Computed values

formula  case  theory  remark  pre-reaction adsorption energy, negative when bound [eV]  reaction energy after desorption of the gaseous product, relative to the separated reactants [eV]  reaction energy excluding product desorption (separated reactants to adsorbed products) [eV]  desorption energy E_des (gaseous product) [eV]
(0001)-oriented α-Al2O3 with a hydroxylated surface, 15.3 bridge-bonded OH per nm²  reaction (O)2Al(OiPr)* + H2O → (O)2Al(OH)* + iPrOH (co-reactant's ligand exchange; following O-H* + AlMe2(OiPr) → O-AlMe(OiPr)* + CH4 and then O-H* + O-AlMe(OiPr)* → (O)2Al(OiPr)* + CH4; the grafted Al is bonded to two O and one OH of the surface), 1.37 nm² slab cell  ωB97M-V//r2SCAN+rVV10  not checked against measurements  -0.74  0.17  0.00  0.18